First-principles data

[r2SCAN+rVV10] GdBi16ScAs6Te18 in P1: B_0 = 33 GPa